Simulation summary

[r2SCAN+rVV10] S2Se2VW (space group P3m1, #156): density of states within about 0.2 eV of the Fermi energy = 0.551 states/eV per atom
[PBEsol] MoSi2V2 (space group P4/mbm, #127): density of states within about 0.2 eV of the Fermi energy = 0.872 states/eV per atom
[r2SCAN+SOC] O6Pt3Tc (space group Cmmm, #65): density of states within about 0.2 eV of the Fermi energy = 0.327 states/eV per atom
[HSEsol] AsC2Mn4Sn (space group P-6m2, #187) (remark: not the ground state): density of states within about 0.2 eV of the Fermi energy = 0.379 states/eV per atom, spin polarization ratio near the Fermi energy = 4.55 %, highest spin moment of any atom = 3.454 Bohr magnetons
[r2SCAN] AuCd4 (space group I4/m): density of states within about 0.2 eV of the Fermi energy = 0.347 states/eV per atom
[HSE06] AgAl5Ti4 (space group P4/mmm, #123), +0.8% uniaxial strain along [001]: density of states within about 0.2 eV of the Fermi energy = 0.394 states/eV per atom
[PBEsol] PPbPt5 (space group P4/mmm, #123): density of states within about 0.2 eV of the Fermi energy = 0.354 states/eV per atom
[r2SCAN] CaZn (space group Cmcm, #63), +1.2% shear strain between [100] and [010]: density of states within about 0.2 eV of the Fermi energy = 0.748 states/eV per atom, strain energy = 0.227 meV/atom, τ = 0.228 GPa
[r2SCAN+SOC] CuIn5 (space group P4/mmm, #123) (remark: doubtful): density of states within about 0.2 eV of the Fermi energy = 0.437 states/eV per atom
[HSE06] Al5CoNiRu3 (space group P4mm, #99), at 12 GPa: density of states within about 0.2 eV of the Fermi energy = 0.286 states/eV per atom
[SCAN] rock-salt CdTe (space group Fm-3m), +1.6% uniaxial strain along [001]: density of states within about 0.2 eV of the Fermi energy = 0.431 states/eV per atom, mean Fermi speed = 5.298 10⁵ m/s
[HISS] NbPtSTe3 (space group P3m1, #156): density of states within about 0.2 eV of the Fermi energy = 0.521 states/eV per atom
[LDA (VWN)] CoGaNi2 (space group P4/mmm, #123), -3% biaxial strain in the (001) plane: density of states within about 0.2 eV of the Fermi energy = 1.171 states/eV per atom, mean Fermi speed = 2.057 10⁵ m/s, spin polarization ratio near the Fermi energy = -54.16 %, highest spin moment of any atom = 1.090 Bohr magnetons
[r2SCAN] La2Al2Ge (space group Cmcm): density of states within about 0.2 eV of the Fermi energy = 0.700 states/eV per atom
[r2SCAN] Mo4Nb2W (space group Fmm2, #42): density of states within about 0.2 eV of the Fermi energy = 0.523 states/eV per atom
[r2SCAN] AgAu2Cu2Ni3 (space group R3m, #160): density of states within about 0.2 eV of the Fermi energy = 0.782 states/eV per atom
[WC] Al3Au2Pt (space group P4/mmm, #123): density of states within about 0.2 eV of the Fermi energy = 0.276 states/eV per atom
[r2SCAN] Sc2Se (space group P63mc, #186): density of states within about 0.2 eV of the Fermi energy = 1.075 states/eV per atom
[optB86b-vdW] HfNiSi2 (space group Pmn21): density of states within about 0.2 eV of the Fermi energy = 0.279 states/eV per atom
[r2SCAN] C5Cr4Ti (space group R-3m, #166): density of states within about 0.2 eV of the Fermi energy = 0.311 states/eV per atom, spin polarization ratio near the Fermi energy = 54.86 %, highest spin moment of any atom = 2.004 Bohr magnetons
[LDA] FeHfInRh (space group F-43m, #216): density of states within about 0.2 eV of the Fermi energy = 0.211 states/eV per atom, mean Fermi speed = 2.961 10⁵ m/s
[optB86b-vdW] AlCu5 (space group P2/m, #10): density of states within about 0.2 eV of the Fermi energy = 0.273 states/eV per atom
[LDA] Mn4C2PSe (space group P-6m2): density of states within about 0.2 eV of the Fermi energy = 0.564 states/eV per atom, spin polarization ratio near the Fermi energy = -9.54 %, highest spin moment of any atom = 2.695 Bohr magnetons
[r2SCAN] HfSiTi (space group P4/nmm, #129): density of states within about 0.2 eV of the Fermi energy = 0.776 states/eV per atom